With HSE06-D3(BJ)//r2SCAN+rVV10, we obtain for the reaction SiH3Cl(g) → SiH2Cl* + H* (dissociative adsorption) at the two atoms of one dimer (bare Si and bare Si) on otherwise Cl-covered Si(001)-2×1 (2.36 nm² cell) (remark: r2SCAN+rVV10 missed its lab check on barriers) a reaction barrier with respect to the adsorbed initial state of 0.19 eV, a saddle-point energy relative to the reactant asymptote of -0.61 eV and an activation energy of the backward reaction of 1.97 eV.

Calculations on the reaction O-H* + MoOCl4 → O-MoCl4(OH)* on hydroxylated SiO2(101) in the α-cristobalite phase with 4.9 single (Q³) silanol sites per nm² (A = 1.63 nm² per cell) with optB88-vdW//r2SCAN+rVV10 (remark: r2SCAN+rVV10 missed its lab check on barriers; a higher saddle may lie on the way) yield a reaction barrier from the adsorbed state of 0.63 eV and a ΔE‡ relative to the separated reactants of -0.35 eV.